First-principles data

MoO$_2$I$_2$* + B* → MoO$_2$I* + BI* on Mo(321) (16.2 B/nm² precoverage), 1.11 nm² cell by rev-vdW-DF2 (remark: this method missed its lab check on clean surfaces' barriers; the search may have missed a lower arrangement of the layer; the clean surface's value is doubtful) => energy of the transition state less that on the clean surface, both relative to the gas 3.77 eV